DFT results

- reaction CpIn(g) + PH3(g) → In(PH2)(g) + C5H6(g): ωB97X-D3(BJ) r_In–P (new bond in product 1) 2.57 angstrom, Mayer's bond order for the new indium-phosphorus bond in the first-listed product 0.94, q_In (Hirshfeld, product 1) 0.27 e, H-C bond length in the second product (bond formed by the reaction) 1.11 angstrom, second-product Mayer bond order for the newly created H–C bond 0.92